Crystal  Symmetry  System  Method  Remark  Highest zone-center phonon frequency [cm⁻¹]
GaBP$_2$  R3m, no. 160  -  PET-MAD-S 1.6 (machine-learned potential)  without LO-TO splitting  717
Y$_6$InAlN$_8$  C2/m, no. 12  under uniaxial strain of -0.75% in the [100] direction  DFT (PBEsol)  without LO-TO splitting  605
K$_6$ZnTe$_4$  P6$_3$mc, no. 186  -  PET-MAD-S 1.6 (machine-learned potential)  without LO-TO splitting  158
ThNiPb  P-62m  -  PET-OMat-S (machine-learned potential)  without LO-TO splitting  155
CoAgCu$_2$  R$\bar{3}$m, no. 166  -  PET-OMat-S (machine-learned potential)  without LO-TO splitting  252
AlGaNP  Pm, no. 6  [001]–[100] shear strain: +1.5%  DFT (PBE)  without LO-TO splitting  656
LiNa2CuTe2  P-6m2  -  PET-OMat-S (machine-learned potential)  without LO-TO splitting  412
Pb$_2$ZrTiO$_6$  Pmm2, no. 25  -  DFT (PBE)  without LO-TO splitting  718